First-principles data

r2SCAN gives crystalline Ta₃ZrN₄/a-Al₂O₃, with 2 interfacial O atoms per nm² (remark: a learned potential made the glass; this method failed its lab check) a gate electrode EWF of 5.397 eV.
r2SCAN predicts that crystalline W₃Ta/a-HfO₂, with 2 interfacial O atoms per nm² (remark: a learned potential made the glass; this method failed its lab check) has a gate electrode EWF of 3.938 eV.
r2SCAN predicts that crystalline HfNbN₂/a-Al₂O₃, with 2 interfacial O atoms per nm² (remark: a learned potential made the glass; this method failed its lab check) has a gate electrode EWF of 4.032 eV.
r2SCAN predicts that Sr₃Cd/a-Al₂O₃ (remark: a learned potential made the glass; this method failed a lab check: effective work function on HfO₂) has a gate electrode EWF of 3.213 eV.
r2SCAN gives crystalline Ta₃YN₄/a-HfO₂, with 2 interfacial O atoms per nm² (remark: a learned potential made the glass; this method failed its lab check) a gate electrode EWF of 3.683 eV.
r2SCAN gives ReW on amorphous ZrO2 (remark: a learned potential made the glass; this method failed a lab check: effective work function on HfO₂) a gate electrode EWF of 4.155 eV.
r2SCAN predicts that crystalline ReRu on amorphous HfO2 with 2 O/nm² between them (remark: a learned potential made the glass; this method failed its lab check) has a gate electrode EWF of 4.455 eV.
r2SCAN predicts that Mn₃Al/a-ZrO₂ (remark: a learned potential made the glass; this method failed a lab check: effective work function on HfO₂) has a gate electrode EWF of 3.924 eV.
r2SCAN predicts that crystalline Ta₃Ru/a-ZrO₂, with 7 interfacial O atoms per nm² (remark: a learned potential made the glass; this method failed its lab check) has a gate electrode EWF of 4.181 eV.
r2SCAN gives titanium/a-Al₂O₃ (remark: a learned potential made the glass; this method failed a lab check: effective work function on HfO₂) a gate electrode EWF of 3.745 eV.
r2SCAN gives crystalline NbTiC2 on amorphous HfO2 with 2 O/nm² between them (remark: a learned potential made the glass; this method failed its lab check) a gate electrode EWF of 5.394 eV.
r2SCAN predicts that crystalline NbTa/a-Al₂O₃, with 2 interfacial O atoms per nm² (remark: a learned potential made the glass; this method failed its lab check) has a gate electrode EWF of 3.877 eV.